Computed values

gallium arsenide, gallium-site bismuth (Bi_Ga), neutral, 1e20 defects/cm³ by HSE06 (partly with r2SCAN force constants) + T-matrix and Boltzmann transport (remark: the same calculation in r2SCAN missed its lab check; from a small supercell, whose images affect the defect strongly) -> reduction of the lattice thermal conductivity at 300 K 57 %, added thermal resistivity at 300 K 29 m K/kW
α-aluminum oxide (R-3c, #167), aluminum-site tin (Sn_Al), charge +1, no free-carrier scattering, 1e20 defects/cm³, averaged over directions by r2SCAN + T-matrix and Boltzmann transport (remark: this method missed its lab check on dopants that give free carriers; the defect's scattering is probably a little low) -> reduction of the lattice thermal conductivity at 300 K 26 %, added thermal resistivity at 300 K 8.8 m K/kW
bixbyite indium(III) oxide, indium-site tin (Sn_In), S6-symmetric In site, charge +1, no free-carrier scattering, 1e20 defects/cm³ by r2SCAN + T-matrix and Boltzmann transport (remark: this method missed its lab check on dopants that give free carriers; the defect's scattering is probably a little low) -> reduction of the lattice thermal conductivity at 300 K 1.5 %, added thermal resistivity at 300 K 1.1 m K/kW
beta-silicon carbide, silicon-site potassium (K_Si), charge +1, 2 unpaired electrons, no free-carrier scattering, 1e20 defects/cm³ by PBEsol (partly with r2SCAN force constants) + T-matrix and Boltzmann transport (remark: the same calculation in r2SCAN missed its lab check on dopants that give free carriers; the defect's scattering is probably a little low; leaves out scattering by the defect's spin or reorientation; may not be converged in the phonon mesh) -> reduction of the lattice thermal conductivity at 300 K 65 %, added thermal resistivity at 300 K 3.8 m K/kW